Calculated properties

With r2SCAN+rVV10, we obtain for Sr2NpS4 (Pbam) an other spins edge below the valence band top of 0.89 eV and an other spins edge above the conduction band bottom of 0.95 eV. Calculations on LiHgBr3 (Cmc21) with r2SCAN+rVV10 yield a hole density of states mass of 2.0 m_e, an effective density of valence states at 300 K of 7.4e+19 per cm³ and a distance to the next valence band of 0.00 eV. Calculations on BiSnMoO6 (No. 102) with r2SCAN+U yield a bulk over shear modulus of 2.50, a longitudinal sound speed of 6.04 km/s, a transverse sound speed of 3.08 km/s, a mean sound speed of 3.46 km/s, a Debye temperature of 435 K and a minimum lattice thermal conductivity of 1.2 W/(m K). Calculations on C19H16AuClN2 (No. 9) with r2SCAN+rVV10 yield a distance to the next valence band of 0.09 eV. With DFT-r2SCAN, we obtain for AgPdF6 (No. 2) an elastic constant (C24) of -10.3 GPa, an elastic constant (C25) of 7.6 GPa, an elastic constant (C26) of 1.2 GPa, an elastic constant (C34) of 5.8 GPa, an elastic constant (C35) of 1.3 GPa and an elastic constant (C36) of 1.4 GPa. Calculations on ZnInGa6 (No. 25) with DFT-r2SCAN yield a quadrupole coupling size (In) of 84.3 MHz and a highest NQR line (In) of 14.0 MHz. With DFT-r2SCAN, we obtain for Y2Ni4RuGe3 (P-4m2) a states at the Fermi level per eV per atom of its element (Y 4d) of 0.50, a states at the Fermi level per eV per atom of its element (Ni 3d) of 0.61, a states at the Fermi level per eV per atom of its element (Ru 4d) of 0.62, a states at the Fermi level per eV per atom of its element (Ge 4s) of 0.031 and a states at the Fermi level per eV per atom of its element (Ge 4p) of 0.36. With DFT-r2SCAN, we obtain for Zr2Ni12P7 (No. 174) a mean Bader charge (Zr) of 1.71 e, a mean Bader charge (Ni) of 0.10 e and a mean Bader charge (P) of -0.66 e. With r2SCAN shifted to the HSE06 gap, we obtain for Na2ZrSiO5 (P21/c) an onset of direct absorption at 1 per μm of 5.90 eV, a theoretical onset above band gap of 0.16 eV, an onset of direct absorption at 10 per μm of 5.97 eV, a direct absorption at 589 nm of 0.00 per μm and an efficiency of an ideal solar cell 0.5 μm thick by direct absorption of 0.0 %. With r2SCAN+rVV10 shifted to the HSE06 gap, we obtain for K2CdSnBr6 (No. 146) a refractive index at long wavelengths of 2.01, an electronic permittivity of 4.05, a refractive index at 589 nm of 2.14, a birefringence at long wavelengths of 0.023, a birefringence at 589 nm of 0.025 and an onset of direct absorption at 1 per μm of 3.06 eV. With DFT-r2SCAN, we obtain for KZn(CO3)F (P-6c2) a mean Bader charge (K) of 0.89 e, a mean Bader charge (Zn) of 1.43 e, a mean Bader charge (C) of 2.37 e, a mean Bader charge (O) of -1.29 e and a mean Bader charge (F) of -0.82 e. With r2SCAN+U, we obtain for Mn12O5F19 (No. 1) a volume of 12.1 Å³ per atom.